| compound | symmetry | case | method | remark | result |
|---|---|---|---|---|---|
| Na₂Hg₂CaBi₂ | R3̄m | +1% biaxial strain in the (0001) plane | HSE06 | - | V/N 30.7 A^3/atom |
| CsIH₆ | R3̄m | - | HSE06 | - | strong-absorption onset (α = 10 μm⁻¹) 2.514 eV; reflectivity at 589 nm 20.83 %; refractive index at 589 nm 2.679; k at 589 nm 0.000; refractive index at 193 nm 0.961; k at 193 nm 1.786 |
| Cd₅SSe₄ | I4/m | - | r2SCAN | - | V/N 22.6 A^3/atom |
| InGaMgS₄ | R3m | - | PBEsol | - | V/N 21.4 A^3/atom |
| NiCo₅Ge₃ | P6₃/mcm | at 2 GPa | MS-B86bl | doubtful: the run may have ended in a false, metastable or unconverged electronic or spin state | D(E) averaged from about 0.4 eV below to about 0.4 eV above EF 0.765 states/eV per atom; spin polarization near EF -6.90 %; largest atomic spin magnetic moment 1.144 μB |
| ZnCoCr₃AlSe₈ | R3m | - | MACE-MPA-0 (machine-learned potential) | not the ground state | V/N 20.8 A^3/atom |
| Rb₂ZrClBr₅ | I4mm | - | SCAN+rVV10 | - | V/N 32.3 A^3/atom |
| Cs2ReF6 | P-3m1 | - | AM05 | - | largest atomic spin magnetic moment 2.300 μB |
| Co3PdPt2 | Amm2 | spins ferromagnetic | r2SCAN | - | net magnetization 1.19 μB/atom |
| NbAg₇ | Fm3̄m | - | r2SCAN | doubtful: the cells may be in different spin or electronic states, so their differences needn't come from the stated change | G_Hill 31.11 GPa; polycrystalline Young's modulus (Hill) 85.37 GPa; C11 137.9 GPa; C12 97.92 GPa; C44 41.87 GPa |
| BaYLiTe₃ | P2₁/m | - | TASK | doubtful | hole eff. mass (directional harmonic avg.) 0.678 m0 |
| Ag₃GeF₇ | R3m | - | r2SCAN | - | median optical transition energy 9.648 eV |